O-terminated TiN(111) with 1 ML O on the sites of the next N layer and H on 1/3 of the O atoms, reaction Ru(cymene)(chd) → C16H21Ru* + H* (by C-H scission; Ru(cymene)(chd) = (1,3-cyclohexadiene)(p-cymene)ruthenium), 0.93 nm² cell by r2SCAN+rVV10 (remark: crowded by its periodic images) -> H-O distance at the transition state (a bond that the reaction forms) 0.96 Å, C-O distance at the transition state (a bond that the reaction forms) 1.95 Å, C-H distance at the transition state (a bond that the reaction breaks) 2.76 Å, lower bound on the transition state's imaginary frequency 351 cm-1